Calculated properties

V(Pt)^0 in AgPt2Y5 (I4/mcm, #140) (32-atom host supercell, chemical potentials taken from the elemental phases) was studied in r2SCAN+SOC, where its E_form equals 3.51 eV.
Within DFT-PBEsol, V(O)^0 (next to 3 Mg and 1 Sn) in SnMg4SiO8 (C2/m, #12) (28-atom host supercell, chemical potentials taken from the elemental phases) is found to have an E_form of 4.39 eV.
Within DFT-PBEsol, a neutral Ir-on-Cu antisite in Ti2MnIr2CuGa2 (P-4m2) (32-atom cell, from the pure elements) is found to have an E_form of -0.73 eV.
H(i)^0 in IrRuSrO6 (P312, #149) (27-atom host supercell, chemical potentials taken from the elemental phases) was studied in DFT-HSE06 (remark: doubtful: it includes the strain energy of another functional's geometry), where its E_form equals -1.17 eV.
Sb(Al)^0 in BiAl2SbO8 (Cmmm, #65) (24-atom host supercell, chemical potentials taken from the elemental phases) was studied in r2SCAN+rVV10 (remark: doubtful: it includes the strain energy of another functional's geometry), where its E_form equals 5.33 eV.
Ge(Si)^0 (site 8 of 9) in SnGe4Si9 (R3m, #160) (42-atom host supercell, chemical potentials taken from the elemental phases) was studied in DFT (LDA) (remark: doubtful: it includes the strain energy of another functional's geometry), where its E_form equals -0.05 eV.
Within MS-B86bl, V(Ta)^0 in NbTa2Hf3C6 (P-1, #2) (24-atom host supercell, chemical potentials taken from the elemental phases) (remark: doubtful: it includes the strain energy of another functional's geometry) is found to have an E_form of 6.67 eV.
A neutral Ba vacancy in BaScAuSe3 (P21/m) (24-atom cell, from the pure elements) was studied in DFT-PBEsol, where its E_form equals 5.01 eV.
Within optB88-vdW, a neutral Rh interstitial in Zr6RhSb2 (P31m) (27-atom cell, from the pure elements) (remark: doubtful: it includes the strain energy of another functional's geometry) is found to have an E_form of 1.35 eV.
A neutral Ir-on-Cr antisite in CrIrPt2 (P4/mmm) (32-atom cell, from the pure elements) was studied in DFT-r2SCAN (remark: doubtful: it includes the strain energy of another functional's geometry), where its E_form equals 1.95 eV.
Within DFT-PBEsol, a neutral Ti-on-Si antisite (next to 4 Mo, 2 Si and 4 Ti) in Ti2Mo4Si5 (C2/c) (44-atom cell, from the pure elements) (remark: doubtful: it relaxed to a cell whose proportions differ from the given one's by over 8%) is found to have an E_form of 1.88 eV.
O(i)^0 in SnRu2Zr (P4/mmm, #123) (32-atom host supercell, chemical potentials taken from the elemental phases) was studied in DFT-PBEsol, where its E_form equals -0.75 eV.
Sc(i)^0 in ScYN2 (C2/m, #12) (32-atom host supercell, chemical potentials taken from the elemental phases) was studied in LAK (remark: doubtful: it includes the strain energy of another functional's geometry), where its E_form equals 6.90 eV.
Within DFT-r2SCAN, As(B)^0 in Al2BAs3 (I-4m2, #119) (30-atom host supercell, chemical potentials taken from the elemental phases) is found to have an E_form of 0.08 eV.
Within PET-MAD-S 1.6 (machine-learned potential), a neutral Pd-on-Ag antisite in PdAg3 (P63/mmc) (24-atom cell, Pd-rich) is found to have an E_form of 0.05 eV.
V(Zn)^0 (next to 3 S and 1 Te) in Zn4Mg2S5Te (P3, #143) (36-atom host supercell, chemical potentials taken from the elemental phases) was studied in DFT-HSE06 (remark: doubtful: it includes the strain energy of another functional's geometry), where its E_form equals 4.29 eV.
Within DFT-r2SCAN, N(i)^0 in InCa5Si2 (Fmmm, #69) (32-atom host supercell, chemical potentials taken from the elemental phases) is found to have an E_form of -1.29 eV.
Zr(Sc)^0 in Zn2ZrSc (Fm-3m, #225) (32-atom host supercell, chemical potentials taken from the elemental phases) was studied in DFT-PBEsol, where its E_form equals 0.06 eV.
V(Li)^0 in LiNaSiH6 (P312, #149) (72-atom host supercell, chemical potentials taken from the elemental phases) was studied in vdW-DF-cx (remark: doubtful: it includes the strain energy of another functional's geometry), where its E_form equals 3.36 eV.
A neutral Li vacancy in LiBaP (P-6m2) (54-atom cell, from the pure elements) was studied in DFT (LDA) (remark: doubtful: it includes the strain energy of another functional's geometry), where its E_form equals 1.83 eV.
V(Ca)^0 in CuPt3Ca2 (R-3m, #166) (24-atom host supercell, chemical potentials taken from the elemental phases) was studied in TM (remark: doubtful: it includes the strain energy of another functional's geometry), where its E_form equals 2.62 eV.
Within DFT-HSE06, a neutral Y vacancy in Mg3Y3CuZnAl (P-6) (27-atom cell, from the pure elements) (remark: doubtful: it includes the strain energy of another functional's geometry) is found to have an E_form of 2.73 eV.
Ag(i)^0 in BiAg4Ba2As3 (P-4m2, #115) (30-atom host supercell, chemical potentials taken from the elemental phases) was studied in DFT-PBEsol, where its E_form equals 1.43 eV.
Within DFT-PBEsol, La(i)^0 in IrLa2 (P-3m1, #164) (27-atom supercell, La-rich conditions) is found to have an E_form of 1.56 eV.